Na2Sb4O7 (space group C2/c), Mg dopant on a Na site; r²SCAN with HSE06 band edges; trap level E_t − E_v (0/+1) 2.86 eV; trap depth E_c − E_t (0/+1) 1.18 eV